Computed values

| Crystal | Functional | Remark | Result | experiment |
|---|---|---|---|---|
| 1L-SnSe2/1L-ZrSSe | r²SCAN+rVV10 with HSE06 band edges | this method failed a lab check: barrier for holes | valence band offset ΔEv (positive if lower in SnSe2) 0.203 eV | - |
| Cu/CdS(10-10) Schottky contact | r²SCAN with HSE06 band edges | this method failed a lab check: a barrier's change between two contacts on one III–V crystal; this method failed a lab check: a barrier's change between two nitrides or other such compounds on Si or Ge | n-SBH 0.192 eV; p-SBH 1.97 eV | Cu on CdS: Schottky barrier for electrons = 0.5 eV (typical value) |